Calculated properties

As4BeCdSn2 (I-4)
functional: HSE06
cell volume per atom: 25.1 A^3/atom

LaWN3 (lanthanum tungsten nitride) (P2_1/m)
functional: PET-MAD-S 1.6 (machine-learned potential)
cell volume per atom: 16.7 A^3/atom

ZrMn2As2 (I4/mmm)
functional: PBEsol
cell volume per atom: 15.1 A^3/atom

ordered Hf0.75Ti0.25Se2 (P1)
functional: PBEsol
cell volume per atom: 21.8 A^3/atom